Formula  Symmetry  Method  Elastic stiffness constant C33 [GPa]  Elastic stiffness constant C44 [GPa]  Voigt-Reuss-Hill Poisson ratio ν_VRH  Longitudinal sound speed in the polycrystalline material [km s⁻¹]  Polycrystalline transverse sound velocity [km s⁻¹]  ΘD (elastic) [K]
trigonal ordered Sc0.5Ga0.5N  #164  DFT-PBEsol  458.8  114.2  0.245  8.294  4.817  730.9